Calculated properties

| Compound | Symmetry | Theory | Result |
|---|---|---|---|
| BaCO3 | Cmcm | DD-r2SCANH with spin-orbit coupling | calculated band gap 7.70 eV |
| NaMn6O12P | I41/acd, tetragonal | r2SCAN+U | formation energy -2.15 eV/atom |